DFT results

| formula | space group | system | theory | remark | substitutional energy [eV] |
|---|---|---|---|---|---|
| Al6AsP5 | Cm, monoclinic | Si_{P} (site 2 of 3), 1 in every 15 substituted | DFT-r2SCAN | - | 3.04 |
| tetragonal WO3 | P4/ncc | Pd substituting for W, 1 in 8 | DFT-r2SCAN | - | 11.68 |
| EuCoGe3 | I4mm | Sb substituting for Ge (6-fold site), 1 in 15 | SevenNet-0 (machine-learned potential) | - | 0.17 |
| LaIrPdAs2 | P4/nmm, tetragonal | Pb_{As} (5-fold site), 1 in every 16 substituted | DFT-PBEsol | - | 1.27 |
| CuSn2GaO4 | C2/m | F substituting for O (next to 1 Ga and 3 Sn), 1 in 16 | r²SCAN+rVV10 | - | 0.24 |
| ordered BaCu2As0.5Sb1.5 | C222, orthorhombic | Pb_{Sb} (4-fold site), 1 in every 9 substituted | PET-OMat-S (machine-learned potential) | - | 0.56 |
| VPt14Zn | P4/mmm, tetragonal | Au_{Pt} (site 1 of 5), 1 in every 28 substituted | DFT-HSE06 | doubtful: it includes the strain energy of another functional's geometry | -0.03 |
| SrGa6 | P4/mmm, tetragonal | Si_{Ga} (3-fold site), 1 in every 24 substituted | DFT-HSE06 | - | 0.66 |
| RuRh2NiAl4 | Amm2 | Co substituting for Ni, 1 in 4 | DFT-r2SCAN | - | 0.21 |
| La3IrPt | C2/m | Fe substituting for Pt, 1 in 6 | DFT-HSE06 | - | 4.77 |
| MgLa2Sn9 | P4/mmm, tetragonal | Pb_{Sn} (site 3 of 4), 1 in every 18 substituted | PBEsol+D3(BJ) | doubtful: it includes the strain energy of another functional's geometry | 0.33 |
| Li3SrNb4O12 | Im-3, cubic | S_{O}, 1 in every 24 substituted | DFT-HSE06 | - | 3.93 |
| Li3LaNb4O12 | Im-3, cubic | Bi_{Nb}, 1 in every 8 substituted | DFT-r2SCAN | - | 5.06 |
| Sr2B2S5 | P1, triclinic | Sb_{S} (site 5 of 5), 1 in every 20 substituted | DFT-r2SCAN | - | 3.52 |
| Sr3Au2 | R-3, rhombohedral | Ag_{Au}, 1 in every 12 substituted | DFT-PBEsol | - | 0.99 |
| ordered Mg0.375Cd0.625Te | Pm, monoclinic | As_{Te} (site 4 of 8), 1 in every 16 substituted | PET-OMat-S (machine-learned potential) | - | 1.20 |